Computed values

We ran HSE06 on CdS2Te3Zn4 (space group R3m, no. 160) ((10-10) plane strained biaxially by -1.6%) (remark: without LO-TO splitting) and found that its top zone-centre optical mode is 330 cm⁻¹.
When NbSi2Ti2 (space group P4/mbm, no. 127) ([110] axis strained uniaxially by +3%) is calculated with PET-OMat-S (machine-learned potential) (remark: without LO-TO splitting), the top zone-centre optical mode is 452 cm⁻¹.
When AsAu2S4Sb (space group P1, no. 1) ((010) plane strained biaxially by -1%) is calculated with r2SCAN (remark: without LO-TO splitting), the top zone-centre optical mode is 413 cm⁻¹.
When NbTi (space group Fd-3m, no. 227) is calculated with AM05 (remark: without LO-TO splitting), the top zone-centre optical mode is 240 cm⁻¹.